First-principles data

compound; case; method; remark; result
pair of neutral H and N atoms in vacuum; head-on approach along the lowest potential curve found, at the stated c.m. energy; scalar-relativistic MP2; not checked against measurements; "r_min at 1 eV 0.712 Å; r_min at 3 eV 0.668 Å; r_min at 10 eV 0.575 Å; r_min at 30 eV 0.4499 Å; r_min at 100 eV 0.2934 Å; r_min at 300 eV 0.1627 Å"
gaseous Ni(CO)(thf); name: carbonyl(tetrahydrofuran)nickel; ωB97M-V//ωB97X-D3(BJ); not checked against measurements; AIE 5.87 eV
loss of H⁺ from [Pd(NO3)(H2O)3]⁺ to give [Pd(NO3)(OH)(H2O)2] in water; ligand, in any protonation state: nitrate; r2SCAN-D4/SMD//B3LYP-D4 with 12 explicit outer waters; "the same calculation in ωB97M-V/SMD missed its lab check; the method's mean absolute error on like measurements is 2.6 log units"; pK_a at 25 °C 2.5
gas-phase reaction CuCp(SMe2) → CuCp + Me2S; -; a collision-limit estimate on PBE0-D3(BJ); not checked against measurements; "upper-limit estimate of log10(k∞ / s⁻¹) at T = 200 °C -0.7; upper-limit estimate of log10(k∞ / s⁻¹) at T = 300 °C 2.4; upper-limit estimate of log10(k∞ / s⁻¹) at T = 400 °C 4.7"